DFT results

Calculations on Ti2PdBi in #164 with r²SCAN yield an AFM ordering temperature (TN) of 140 K, a molecular-field ordering temperature of 314 K, a Curie–Weiss temperature of 298 K and a bandwidth of spin-wave excitations of 294 meV.

Calculations on Mg2CrTa2O8 in #2 with r²SCAN yield an AFM ordering temperature (TN) of 12 K, a molecular-field ordering temperature of 143 K, a Curie–Weiss temperature of -149 K, a bandwidth of spin-wave excitations of 15 meV, a largest spin-wave velocity of 5.9 km s⁻¹ and a lowest magnon velocity of 0.10 km s⁻¹.

Calculations on KCr5O8 in #12 with r²SCAN yield an AFM ordering temperature (TN) of 149 K, a molecular-field ordering temperature of 330 K, a Curie–Weiss temperature of -304 K, a bandwidth of spin-wave excitations of 65 meV, a largest spin-wave velocity of 11 km s⁻¹ and a lowest magnon velocity of 6.1 km s⁻¹.

With r²SCAN, we obtain for CrCoSi in #62 an AFM ordering temperature (TN) of 706 K and a lowest magnon velocity of 17 km s⁻¹.

Calculations on Ti2CrGa in #123 with r²SCAN yield an AFM ordering temperature (TN) of 478 K and a largest spin-wave velocity of 45 km s⁻¹.

Calculations on RbCr3S5 in #12 with r²SCAN yield an AFM ordering temperature (TN) of 126 K, a molecular-field ordering temperature of 290 K and a Curie–Weiss temperature of 50 K.

With r²SCAN, we obtain for HfCoCuAl in F-43m an AFM ordering temperature (TN) of 192 K, a molecular-field ordering temperature of 237 K, a Curie–Weiss temperature of -218 K, a bandwidth of spin-wave excitations of 173 meV, a largest spin-wave velocity of 86 km s⁻¹ and a lowest magnon velocity of 62 km s⁻¹.

Calculations on SrFeRuAs2 in #119 with r²SCAN yield an AFM ordering temperature (TN) of 573 K.

With r²SCAN, we obtain for Sr4Rh3Zn in #25 an AFM ordering temperature (TN) of 51 K.

With r²SCAN+rVV10, we obtain for C6H4Cl2N2Ni in #62 an AFM ordering temperature (TN) of 13 K, a molecular-field ordering temperature of 63 K, a Curie–Weiss temperature of 61 K, a largest spin-wave velocity of 0.62 km s⁻¹ and a lowest magnon velocity of 0.26 km s⁻¹.

With r²SCAN, we obtain for AgMnS2 in #2 an AFM ordering temperature (TN) of 104 K and a molecular-field ordering temperature of 145 K.

With r²SCAN+U, we obtain for EuTa2O6 in #62 an AFM ordering temperature (TN) of 1.6 K, a molecular-field ordering temperature of 3.7 K, a Curie–Weiss temperature of -2.7 K, a bandwidth of spin-wave excitations of 0.30 meV, a largest spin-wave velocity of 0.13 km s⁻¹ and a lowest magnon velocity of 0.05 km s⁻¹.